{"formula": "gas-phase reaction GaMe2(acac) → GaMe2 + acac", "case": "acac: acetylacetonato", "xc": "r2SCAN-D4//PBE0-D3(BJ)", "remark": "not checked against measurements", "enthalpy of bond dissociation at 298 K [kJ mol⁻¹]": 446.9}
{"formula": "pristine (100) surface of TiN", "case": "MoF6 adsorbed on a full inhibitor layer of 3-hexyne (bound by hexyne → C6H9* + ½ H2; 2.8 per nm²), less one molecule per cell,, surface cell area 1.78 nm², p = 10 Pa", "xc": "transition-state theory on optB88-vdW//r2SCAN+rVV10", "remark": "not checked against measurements; its electronic state is in doubt; with estimated vibrations", "log10 of the equilibrium fractional coverage by the intact molecule at 400 °C, ignoring reactions": 0.0}
{"formula": "adsorbed SiCl layer on Si-terminated h-MoSi2(10-11)", "case": "slab area 1.07 × 10⁻¹⁴ cm² per cell", "xc": "rev-vdW-DF2", "Φ(θ = 3.7 nm⁻²) [eV]": 5.17, "mean net charge per adsorbate from Bader analysis, coverage 3.7 per nm² [e]": -0.11, "Φ(θ = 4.7 nm⁻²) [eV]": 5.15, "mean net charge per adsorbate from Bader analysis, coverage 4.7 per nm² [e]": -0.12, "Φ(θ = 5.6 nm⁻²) [eV]": 5.10, "mean net charge per adsorbate from Bader analysis, coverage 5.6 per nm² [e]": -0.12}
{"formula": "gas-phase reaction GeH3Et → GeH3 + Et", "xc": "PBE0-D3(BJ)", "enthalpy of bond dissociation at 298 K [kJ mol⁻¹]": 300.5, "entropy of reaction at 298 K and 1 bar [J/(mol K)]": 174}
{"formula": "amorphous 10:1:1 indium-gallium-zinc oxide", "case": "In atom (with a share of the trapped electrons; neighbours O at 2.07, 2.13 and 2.13 Å; H at 2.34 Å; nearest metal In at 2.97 Å; 1.66 Å from the defect) at an O vacancy holding one H (charge -1; as H on metal; the missing O was bonded to 3 In and 1 Zn; nearest metals In at 1.7 Å, In at 2.0 Å, In at 2.3 Å, In at 3.5 Å and In at 3.9 Å)", "xc": "HSE06 on r2SCAN geometries", "remark": "such values missed their lab check, which had only other elements; a learned potential made the glass; it may ionize in a larger cell; metals trap two of the electrons, and in HSE06 such forms are almost never as stable as charge +1; the sign means little, as η is near 1", "C_Q(¹¹⁵In) [MHz]": 219, "ηQ": 0.89}
{"formula": "rock-salt AlN co-doped with 12.5 at.% Ca and 12.5 at.% Ti (cation basis)", "case": "fully relaxed, single Al36Ca6Ti6N48 SQS", "xc": "r2SCAN+rVV10", "effective coordination number of nitrogen": 5.6, "mean bond length around N [Å]": 2.066}
{"formula": "bond-breaking step that turns adsorbed CoH(PF3)4 into adsorbed Co(PF3)4 plus hydrogen adatom on Al/Co-terminated CoAl(110)", "xc": "harmonic transition-state theory on optB88-vdW//rev-vdW-DF2", "remark": "the same calculation in rev-vdW-DF2 missed its lab check on barriers", "log10(k1/s⁻¹), forward step, T = 200 °C": 11.3, "log10(k1/s⁻¹), forward step, T = 300 °C": 11.7, "log10(k1/s⁻¹), forward step, T = 400 °C": 11.9, "base-10 logarithm of the per-site reverse rate constant in s⁻¹ at 300 °C and unit coverages": -0.4, "log₁₀ of the surface reaction probability per collision from the gas phase at 300 °C": -0.3}
{"formula": "H loss from cyclo[CH(O)CH2CHCHCHCH]* to the surface, giving cyclo[CH(O)CHCHCHCHCH]* + H*, on Rh(111)", "xc": "harmonic transition-state theory on optB88-vdW//rev-vdW-DF2", "remark": "the same calculation in rev-vdW-DF2 missed its lab check on barriers; the saddle is mainly another motion than the bond's breaking", "log10(k1/s⁻¹), forward step, T = 200 °C": 8.9, "log10(k1/s⁻¹), forward step, T = 300 °C": 9.6, "log10(k1/s⁻¹), forward step, T = 400 °C": 10.1, "base-10 logarithm of the per-site reverse rate constant in s⁻¹ at 300 °C and unit coverages": 4.3}
{"formula": "α-Ga2O3", "case": "Cl_O center", "xc": "DD-RSH-CAM", "remark": "this method missed its lab check", "highest stable defect charge state [e]": 1, "lowest stable charge state [e]": 0.00}
{"formula": "4H-SiC", "sg": "P63mc", "case": "vacancy of C next to a vacancy of Si, 4H polytype, charge 0, spin 1, on the hexagonal site of Si and the quasi-cubic site of C, about Cs symmetry, nucleus: C with 4 Si at 1.88 to 1.90 Å, 2.98 Å from the atom with the most spin", "xc": "PBEsol on HSE06 geometries", "remark": "the ground state is unsure", "¹³C Fermi contact term a [MHz]": 7.32, "dipolar ¹³C hyperfine coupling constant T (A∥ = a_iso + 2T) [MHz]": 1.63, "atomic spin population (Voronoi partitioning) [electrons]": 0.032}
{"formula": "orthorhombic BaNi2P4", "case": "r2SCAN-relaxed structure, a < b < c", "xc": "LAK + Boltzmann transport with a constant relaxation time", "remark": "the same calculation in r2SCAN missed its lab check on Hall coefficients for a constant mean free path", "low-field Hall coefficient R0 for H ∥ a at T = 295 K [×10⁻¹⁰ m³/C]": 2.62, "low-field ordinary Hall constant at 295 K for a field applied along the b direction (positive if hole-like) [×10⁻¹⁰ m³/C]": 5.82, "295 K low-field ordinary Hall coefficient (B along c, electrons negative, holes positive) [×10⁻¹⁰ m³/C]": 2.50, "direction-averaged ordinary low-field Hall coefficient RH at 295 K (negative for electrons) [×10⁻¹⁰ m³/C]": 3.65}
{"formula": "Ti at the coincidence interface of Cu(111) with bcc Ta(110)", "case": "one solute atom per 0.78 nm², matched at 14:10 surface cells, rotated by 10.2°, Ta strained by 3.1% and -2.7%", "xc": "PBEsol", "remark": "the same calculation in r2SCAN missed its lab check; an idealized interface, with no sites tried inside the Ta; the conductor would break within itself first", "free-surface minus interface segregation energy per solute atom (Rice-Wang, negative = embrittling), with the solute on the Cu fracture surface [eV]": 0.20}